* IGZO (InGaZnO₄) (P2/m), tungsten–vacancy complex (WIn–VZn), row-type Ga/Zn order, net charge +1, at the In position surrounded by 6 O between 2.17 and 2.23 Å away: DFT-r2SCAN average partial charge from Bader analysis of 2 oxygen atoms 3.1 Å away from the defect center -1.27 e, Bader charge of one O atom 3.2 Å from the defect center -1.27 e, Bader charge of one O atom 3.6 Å from the defect center -1.25 e, Bader charge of one O atom 3.7 Å from the defect center -1.28 e, Bader charge of one O atom 4.1 Å from the defect center -1.30 e, Bader charge of one O atom 4.2 Å from the defect center -1.30 e
* gaseous bis(hexafluoroacetylacetonato)palladium (Pd(hfac)2), O atom (bonded to C and Pd; one of 4 alike), one molecule in free space: r2SCAN on r2SCAN+rVV10 geometries O Bader charge (ground state) -1.06 e, O Bader charge (core-hole state, incl. hole charge) -0.67 e
* c-indium oxide, aluminum–silicon complex (AlIn–SiIn), charge state +1, on the In site with 6 O neighbors at 2.18 Å and the In site with 6 O neighbors at 2.13–2.23 Å: DFT-r2SCAN net Bader charge of one oxygen atom located 1.4 Å from the center of the defect, for the lower-valued of 2 kinds of site there -1.50 e, Bader charge of one O atom 1.4 Å from the defect center (higher value of the 2 types at that distance) -1.39 e, net Bader charge of one oxygen atom located 2.5 Å from the center of the defect, for the lower-valued of 2 kinds of site there -1.48 e, Bader charge of one O atom 2.5 Å from the defect center (higher value of the 2 types at that distance) -1.39 e, Bader charge of one O atom 2.6 Å from the defect center -1.49 e, Bader charge of one In atom 2.7 Å from the defect center 1.93 e
* trimethylsilylated α-cristobalite SiO₂(101) (2.4 OSiMe3/nm², 2.4 OH/nm²), surface O atom (bonded to H and Si, and to Al of the adsorbate; 3.4 Å below the adsorbate-free surface's top heavy atom) beside intact adsorbed AlMe3, coverage = 0.61/nm2: r2SCAN on r2SCAN+rVV10 geometries (remark: one of several forms of this termination) O Bader charge (ground state) -1.53 e, O Bader charge (core-hole state, incl. hole charge) -0.93 e
* HZO (HfZrO₄) (Pc), carbon–vacancy complex (CO–VO), polar orthorhombic polymorph, Hf/Zr ordered on alternate (001) planes, net charge 0, on O sites with coordination shells [2 Zr at 2.03–2.16 Å + 1 Hf at 2.13 Å] and [2 Zr at 2.04–2.16 Å + 1 Hf at 2.13 Å]: DFT-r2SCAN Bader charge of one O atom 3.5 Å from the defect center -1.33 e, Bader charge of one O atom 3.7 Å from the defect center -1.35 e, Bader charge of one O atom 3.8 Å from the defect center -1.33 e, Bader charge of one Zr atom 4.6 Å from the defect center 2.67 e, Bader charge of one Hf atom 4.9 Å from the defect center 2.66 e, Bader charge of one O atom 5.2 Å from the defect center -1.32 e
* fluorinated wurtzite ZnO(10-10), with 11.9 F per nm², O atom (in CHO2; bonded to C, and to Zn of the surface) of reacted HCOOH (split into CHO2 (on Zn) and H (on O)), coverage = 0.75/nm2: r2SCAN on r2SCAN+rVV10 geometries (remark: the surface is metastable, as it has a lower form; other products may be lower) O Bader charge (ground state) -1.20 e, O Bader charge (core-hole state, incl. hole charge) -0.69 e, change in adsorbate Bader electron population from the ground state to the core-hole state (overestimates electron transfer) 0.25
* Ir(111), with a quarter layer of O in fcc hollows (2×2), surface O atom (bonded to Ir, and to C of the adsorbate; 0.8 Å above the adsorbate-free surface's top heavy atom) beside reacted acetic acid (split into C2H3O (on Ir and O) and OH (on Ir)), coverage 0.98 per nm²: r2SCAN on r2SCAN+rVV10 geometries (remark: other products may be lower) O Bader charge (ground state) -1.11 e, O Bader charge (core-hole state, incl. hole charge) -0.71 e
* pristine α-Al₂O₃(0001), O atom (bonded to C, and to Al of the surface) of intact adsorbed HCOOH, coverage = 0.73/nm2: r2SCAN on r2SCAN+rVV10 geometries (remark: at best metastable, as a reacted form is lower; less sure, as electrons probably drifted into a level that the hole pulls down) O Bader charge (core-hole state, incl. hole charge) -0.74 e, change in adsorbate Bader electron population from the ground state to the core-hole state (overestimates electron transfer) 0.32
* MgO(100) (clean surface), O atom (bonded to H and C, and to Mg of the surface; donating an H bond to O) of intact adsorbed EtOH, coverage = 0.71/nm2: r2SCAN on r2SCAN+rVV10 geometries O Bader charge (ground state) -1.26 e, O Bader charge (core-hole state, incl. hole charge) -0.76 e, change in adsorbate Bader electron population from the ground state to the core-hole state (overestimates electron transfer) 0.16
* ruthenium aluminide (RuAl) (Pm-3m), oxygen trapped by the aluminum vacancy, O with 2 Al and 2 Ru neighbors, one Ru leaving its site to form the antisite Ru_Al: DFT-r2SCAN net Bader charge of oxygen -1.45 e, V_Bader(O) 11.5 Å^3
* cubic scandium oxide, magnesium-on-scandium substitution (MgSc), charge -1, on the Sc site with 6 O at 2.12 Å, atom: O with 3 Sc at 2.05 to 2.13 Å and 1 Mg at 2.13 Å, 2.1 Å from the defect: DFT-r2SCAN net Bader charge on O in the ground state -1.41 e, change in O Bader charge relative to the perfect crystal -0.03 e
* hexagonal La2O3 (P-3m1), C on La's site, charge +1, on the O site with 4 La at 2.37 to 2.45 Å: DFT-r2SCAN Bader charge of one O atom 1.3 Å from the defect center -1.34 e, average partial charge from Bader analysis of 3 oxygen atoms 2.0 Å away from the defect center -1.31 e, average partial charge from Bader analysis of 3 lanthanum atoms 2.5 Å away from the defect center 2.09 e, average partial charge from Bader analysis of 3 oxygen atoms 3.6 Å away from the defect center -1.41 e, Bader charge of one O atom 3.8 Å from the defect center -1.37 e, Bader charge of one La atom 3.9 Å from the defect center 2.08 e
* bare monoclinic ZrO2(-111), O atom (in HO2; bonded to H and O, and to Zr of the surface) of reacted H2O2 (split into HO2 (on Zr) and H (on O)), coverage 0.75 per nm²: r2SCAN on r2SCAN+rVV10 geometries (remark: other products may be lower; less sure, as electrons probably drifted into a level that the hole pulls down) O Bader charge (core-hole state, incl. hole charge) -0.52 e, change in adsorbate Bader electron population from the ground state to the core-hole state (overestimates electron transfer) 0.40
* beta-Ga2O3 (C2/m), Mg on Ga's site next to interstitial H, charge 0, on the Ga site with 6 O at 1.94 to 2.07 Å: DFT-r2SCAN average partial charge from Bader analysis of 3 oxygen atoms 2.8 Å away from the defect center -1.32 e, Bader charge of one O atom 3.3 Å from the defect center -1.31 e, Bader charge of one Ga atom 3.4 Å from the defect center 1.89 e, Bader charge of one O atom 3.4 Å from the defect center -1.35 e, Bader charge of one O atom 3.6 Å from the defect center -1.31 e, Bader charge of one Ga atom 3.8 Å from the defect center 2.00 e
* bare CoSi2(111), ending in a Si-Co-Si trilayer, O atom (in OH; bonded to H, and to Si of the surface) of reacted HCOOH (split into OH (on Si) and CHO (on Co and Si)), coverage 0.91 per nm²: r2SCAN on r2SCAN+rVV10 geometries (remark: other products may be lower) O Bader charge (ground state) -1.43 e, O Bader charge (core-hole state, incl. hole charge) -0.91 e, change in adsorbate Bader electron population from the ground state to the core-hole state (overestimates electron transfer) 0.39
* Ru₂Al₃ (I4/mmm), oxygen trapped by the aluminum vacancy, the lowest of the inequivalent Al sites, O next to 4 Al and 1 Ru, one Ru atom moved from its own site to a site of Al: DFT-r2SCAN net Bader charge of oxygen -1.76 e, V_Bader(O) 11.9 Å^3
* clean Cu(111) surface, O atom (in C8H8O2Ru; bonded to C; one of 2 alike) of reacted tricarbonyl(1,3-cyclohexadiene)ruthenium (split into C8H8O2Ru (on Cu) and CO (on Cu)), coverage = 1.14/nm2: r2SCAN on r2SCAN+rVV10 geometries (remark: other products may be lower) O Bader charge (ground state) -1.17 e, O Bader charge (core-hole state, incl. hole charge) -0.75 e, change in adsorbate Bader electron population from the ground state to the core-hole state (overestimates electron transfer) 0.79
* Si₃N₄ (amorphous, 4.3 NH₂ + 4.3 NH per nm²), O atom (bonded to Ru, and to Si of the surface) of intact adsorbed RuO4, coverage = 0.86/nm2: r2SCAN on r2SCAN+rVV10 geometries (remark: one small patch, and a learned potential made the glass; the surface is metastable, as it has a lower form; a bond of the surface opens; less sure, as electrons probably drifted into a level that the hole pulls down) O Bader charge (core-hole state, incl. hole charge) -0.79 e, change in adsorbate Bader electron population from the ground state to the core-hole state (overestimates electron transfer) 0.37
* IrAl (Pm-3m), oxygen trapped by the aluminum vacancy, O with 4 Al and 1 Ir neighbors, one Ir leaving its site to form the antisite Ir_Al: DFT-r2SCAN (remark: the real crystal is probably full of vacancies, unlike this ideal one) net Bader charge of oxygen -1.59 e, V_Bader(O) 10.8 Å^3
* (-111)-oriented monoclinic HfO₂ after surface hydroxylation (2.3 × 10¹⁴ terminal and 2.3 × 10¹⁴ bridging OH groups/cm²), O atom (in C3H5O2; bonded to C, and to Hf of the surface; one of 2 alike) of reacted EtCOOH (split into C3H5O2 (on Hf) and H (on O)), coverage = 0.76/nm2: r2SCAN on r2SCAN+rVV10 geometries (remark: other products may be lower) O Bader charge (ground state) -1.25 e, O Bader charge (core-hole state, incl. hole charge) -0.73 e, change in adsorbate Bader electron population from the ground state to the core-hole state (overestimates electron transfer) 0.19, highest minus lowest initial-state O 1s core-level shift (CLS) among like atoms 0.09 eV
* TiAlN2 (I41/amd), O trapped at a vacancy of Ti, O next to 1 N and 1 Al, one Al atom moved from its own site to a site of Ti, host N displaced off the lattice sites: DFT-r2SCAN net Bader charge of oxygen -0.94 e, V_Bader(O) 9.3 Å^3
* adsorbate-free cubic-phase TaN(100) with structural distortion, O atom (bonded to C, and to Ta of the surface; accepting an H bond from O) of intact adsorbed hexafluoroacetylacetone (enol), coverage = 0.65/nm2: r2SCAN on r2SCAN+rVV10 geometries (remark: the thin slab distorts; the surface is metastable, as it has a lower form) O Bader charge (ground state) -1.23 e, O Bader charge (core-hole state, incl. hole charge) -0.74 e, change in adsorbate Bader electron population from the ground state to the core-hole state (overestimates electron transfer) 0.55
* rutile TiO2 (P42/mnm), vacancy of O next to a vacancy of Ti, charge -2: DFT-r2SCAN Bader charge of one O atom 4.2 Å from the defect center -1.14 e, Bader charge of one Ti atom 4.4 Å from the defect center 2.31 e, Bader charge of one O atom 4.7 Å from the defect center -1.15 e
* Si(100)-(2×1), with one OH and one H on each dimer, and every OH on the same side of the row, O atom (in a molecule with no bond to the surface; bonded to H and C; accepting an H bond from O, donating an H bond to O) of intact adsorbed EtOH, coverage 0.85 per nm²: r2SCAN on r2SCAN+rVV10 geometries O Bader charge (ground state) -1.21 e, O Bader charge (core-hole state, incl. hole charge) -0.76 e, change in adsorbate Bader electron population from the ground state to the core-hole state (overestimates electron transfer) 0.13